crystal & symmetry & system & functional & remark & result \\
\hline
tetragonal ZnAs$_{2}$ (zinc diarsenide) & No. 96 & (100) face, d$_{slab}$ = 8.0 Å & r2SCAN & - & surface energy 0.81 J/m2 \\
monoclinic V$_{3}$MgO$_{4}$F$_{4}$ & No. 6 & point defect Vac$_\text{O}^{0}$ (site 1 of 4), 24 atoms per supercell & r2SCAN & - & net spin moment of the cell 12 μB; largest spin moment on one atom 2.162 μB \\
tetragonal Co$_{4}$CaAs$_{2}$ & No. 136 & - & MACE-MPA-0 (machine-learned potential) & - & lowest optical phonon at the zone centre (negative if imaginary) 111.5 cm⁻¹ \\
rhombohedral ZnHg$_{2}$CdS$_{4}$ & No. 160 & point defect V$_\text{S}^{0}$ (next to 3 Cd and 1 Hg), relative to the pure elements, supercell of 32 atoms & PBEsol & - & defect formation energy 1.96 eV \\
Al5N3As2 & C2 & - & LDA & doubtful: it includes the strain energy of another functional's geometry & energy of formation -1.01 eV/atom \\
monoclinic Al$_{4}$GaP$_{4}$As & No. 8 & - & PBEsol & - & longitudinal speed of sound in a polycrystal 6.934 km/s; transverse speed of sound in a polycrystal 3.897 km/s; elastic Debye temperature 469.0 K \\
tetragonal AuNb(110) surface & No. 123 & d$_{slab}$ = 6.0 Å & mBEEF & - & work function 4.31 eV \\
Ni$_{3}$AsS & - & (010) slab, ≈13-Å-thick layer with the outermost S substituted by Te, indices in the ordered crystal's lattice basis & r2SCAN & - & work function 4.43 eV \\